Calculations on an F atom (bonded to Ga; accepting an H bond from O; one of 3 alike) of intact adsorbed GaF3 on hydroxylated α-Al2O3(0001), with 15.3 bridging OH per nm² (coverage 0.73 per nm²) with HSE06 ΔSCF on r²SCAN+rVV10 geometries (remark: not checked against measurements) yield a F 1s core-level shift (CLS) from the line of F bound to Ga in gas-phase GaF₃ of -3.17 eV.
Calculations on H_i in low-density a-InGaZnO₄ (ρ = 5.24 g/cm³) (total charge -1, r(In–H) = 1.70 Å, r(H···O) = 2.36 Å to the nearest O) with r2SCAN meta-GGA (remark: a learned potential made the glass; this method's wavenumbers just missed their lab check) yield a maximum harmonic vibrational wavenumber of H of 1887 cm^-1 and a net atomic charge of H from Bader analysis of -0.25 e.
With transition-state theory on rev-vdW-DF2//r²SCAN+rVV10, we obtain for bis(ethylbenzene)molybdenum adsorbed on a full inhibitor layer of acetic acid (bound by AcOH → C2H3O* + O* + ½ H2; 3.9 per nm²) on bare Mo(110) (1.54 nm² cell) (remark: not checked against measurements; its electronic state is in doubt; with estimated vibrations) an Arrhenius Ea for molecular desorption at 250 °C of 0.99 eV, a log10 of the rate coefficient for molecular desorption in s⁻¹ at 150 °C of 6.7, a log10 of the rate coefficient for molecular desorption in s⁻¹ at 250 °C of 9.0 and a log10 of the rate coefficient for molecular desorption in s⁻¹ at 350 °C of 10.5.
Calculations on a surface Ir atom (bonded to 9 Ir, and to C of the adsorbate; 0.1 Å above the adsorbate-free surface's top heavy atom; one of 4 alike) beside intact adsorbed hexafluorobutadiene on clean Ir(111) surface (adsorbate coverage of 0.98 per nm²) with r²SCAN+rVV10 yield a smallest bond length d(Ir–Ir) of 2.70 Å, a maximum Ir–Ir bond length of 2.75 Å and an Ir–C(ads) bond length of 2.07 Å.
With ωB97M-V/SMD//B3LYP-D4, we obtain for the aqueous cleavage of the Zn-O bond of Zn(OH)(H2O)2-OGa(OH)2(H2O) (a cluster model of an oxide of In, Ga, Zn or Sn, such as IGZO or ITO) by H2O2 (keeping its O-O bond) (3 addl. explicit H2O, 1 M etchant, alt. path (not lowest found), ligand association at the metal first) (remark: this method missed its lab check; the metal has fewer neighbors than in many solids, so may react far more easily than its film; the metal may hold too few waters; ωB97M-V's barriers on metals are below measured ones; forms with a further bridge, which can be much lower, were left out) a ΔG‡ at 25 °C (maximum rise in G from the reactants or any prior minimum) of 20.1 kJ/mol.
Calculations on the gas-phase ion-pair formation e⁻ + CF2I → CFI⁺ + F⁻ + e⁻ with r²SCAN-D4//ωB97X-D3(BJ) (remark: not checked against measurements) yield a thermochemical threshold at 0 K of 10.18 eV.
With RPBE, we obtain for an O vacancy near the interface of amorphous Al2O3 on amorphous InGa3Zn2O8 (0.7 Å into the amorphous Al2O3 from interface 1, total charge 0, reaction: the O vacancy + H2 → 2 H on its cations) (remark: one path at one site in one model; the reactants have a lower arrangement; not checked against measurements) a forward reaction barrier of 0.34 eV and a ΔE_rxn of -1.59 eV.
Calculations on the gas-phase ligand exchange PtCl2(CO)2 + AlI3 → PtClI(CO)2 + AlClI2 with transition-state theory with Eckart tunneling on PBE0-D3(BJ)//ωB97X-D3(BJ) (remark: not checked against measurements; overstated, as the saddle lies below the reactants) yield a log10 of the high-pressure-limit rate constant (cm³ molecule⁻¹ s⁻¹) at 100 °C of -9.8, a log10 of the high-pressure-limit rate constant (cm³ molecule⁻¹ s⁻¹) at 200 °C of -9.8, a log10 of the high-pressure-limit rate constant (cm³ molecule⁻¹ s⁻¹) at 300 °C of -10.1 and a log10 of the high-pressure-limit rate constant (cm³ molecule⁻¹ s⁻¹) at 400 °C of -10.8.